| Compound | Space group | System | Method | Remark | Result | experiment |
|---|---|---|---|---|---|---|
| Cs₂SrCdSb₂ | P4̄m2 | - | MS2 | - | conduction-band effective mass 0.15 m0 | - |
| CaCu2O3 | Pmmn | -3% uniaxial strain along [100] | PET-OMAD-S (machine-learned potential) | - | volume per atom 12.0 Å^3/atom | - |
| platinum(IV) sulfide (PtS₂) | P6₃mc | on the lattice of PbS2 | DFT-LDA | doubtful: it relaxed to a cell whose proportions differ from the given one's by over 8% | C44 8.70 GPa | - |
| HfV6Mn2 | C2/m | - | DFT (PBEsol) | - | bulk modulus 201 GPa | - |
| FePdS₂ | P6̄m2 | on the lattice of VPdS2 | PBEsol+DMFT | - | largest long-lived d-shell local moment in the paramagnetic state 1.152 μB; maximum short-time (τ = 0) d-shell moment 2.051 μB; mass enhancement m*/m 2.115 | - |
| La2YAlO6 | R-3 | - | DFT (r2SCAN) | doubtful | conduction-band effective mass 2.82 m0 | - |
| tantalum ditelluride (TaTe₂) | R3m | at 6 GPa | rVV10 | - | DOS within ~0.2 eV of EF 0.881 states/eV per atom; Fermi velocity averaged over the Fermi surface 2.686 10⁵ m/s | - |
| Au₂Al₃Zn | Pn3̄m | - | optPBE-vdW | - | computed energy gap 0.00 eV | - |
| Ga₄TaNb₃O₁₆ | C2 | - | DFT (PBEsol) | - | volume per atom 10.6 Å^3/atom | - |
| Ge₂SSeTe₂ | P2 | on the lattice of Sn2SSeTe2 | B1WC | - | computed energy gap 1.22 eV | - |
| Co2B | I4/mcm | +1% uniaxial strain along [110] | PBEsol+SOC | - | net magnetization 0.59 μB per atom | unstrained Co2B (I4/mcm): saturation moment per atom 0.507 μB (printed per 3d atom) |
| Hf₂NbMo₃ | R3̄m | +2% biaxial strain in the (0001) plane | MN12-SX | - | computed energy gap 0.00 eV | - |
| As₂InSe₄Cl | C2/m | - | DFT (PBEsol) | without LO-TO splitting | highest phonon wavenumber at q = 0 (without LO–TO splitting) 227 cm^-1 | - |
| Fe2NiPb | P4/mmm | - | DFT (PBEsol) | - | volume per atom 13.8 Å^3/atom | - |
| Pb₄HgS₅ | R3̄m | - | hybrid DFT (HSE06) | - | computed energy gap 1.05 eV | - |
| Ta₂Nb₃Hg | Cmmm | - | MACE-MPA-0 (machine-learned potential) | - | formation energy from the elements 0.11 eV/atom | - |
| LiGeNO | Pmmn | - | DFT (r2SCAN) | - | computed direct band gap 2.550 eV | - |
| HfPd₂In | P4/mmm | +0.8% biaxial strain in the (001) plane | MACE-MPA-0 (machine-learned potential) | without LO-TO splitting | highest phonon wavenumber at q = 0 (without LO–TO splitting) 148 cm^-1 | - |
| MnAuSe₄ | P2/m | spins up-up-down | DFT (PBEsol) | - | nearest-neighbor distance averaged over all atoms 2.431 Å | - |
| chalcopyrite-type CuPN₂ | - | - | DFT (PBEsol) | - | volume per atom 9.5 Å^3/atom | - |
| selenium monosulfide (SeS) | P1 | +1% biaxial strain in the (001) plane | HSE06+D3 | doubtful | hole conductivity effective mass (directional harmonic mean) 0.825 m0 | - |
| MoMn₃Pd₁₂ | P4/mmm | - | OFR2 | - | net magnetization 0.87 μB per atom | - |
| CoNiCu₂ | P6̄m2 | - | WC | - | DOS within ~0.2 eV of EF 0.935 states/eV per atom; spin polarization ratio near the Fermi energy -45.79 %; highest spin moment of any atom 1.592 μB | - |
| MnP₂Se₂ | P3̄m1 | - | rev-vdW-DF2 | - | formation energy from the elements 0.10 eV/atom | - |
| strontium nickel niobate (Sr₃NiNb₂O₉) | P3̄m1 | - | HSE03 | - | computed energy gap 3.70 eV | - |
| ordered Ge₀.₈₇₅Si₀.₁₂₅ | Cm | - | HSE06@PBE | - | computed direct band gap 0.839 eV | - |
| IrGa₂O₆ | Pnnm | +1% uniaxial strain along [100] | DFT (r2SCAN) | - | DOS within ~0.4 eV of EF 0.456 states/eV per atom; strain energy per atom 0.190 meV per atom; uniaxial stress (+ tensile, − compressive) 0.905 GPa | - |
| Ni2InSn3 | P42/mcm | - | WC | - | DOS within ~0.4 eV of EF 0.377 states/eV per atom | - |
| Ni₆InGaN | P4₂/mmc | - | PET-OMat-S (machine-learned potential) | - | formation energy from the elements -0.18 eV/atom | - |
| W₂V₂STe₇ | P3m1 | -1% biaxial strain in the (0001) plane | hybrid DFT (HSE06) | - | highest spin moment of any atom 1.395 μB | - |
| TaPdAg | I4mm | - | hybrid DFT (HSE06) | - | volume per atom 16.3 Å^3/atom | - |
| Nb₃Ru₄Zn | R3̄m | - | DFT (r2SCAN) | - | calculated density 10.27 g/cc; nearest-neighbor distance averaged over all atoms 2.662 Å; unit-cell parameter a 4.400 Å; unit-cell edge length c 21.66 Å; mean first-shell distance at the Nb site 2.837 Å | - |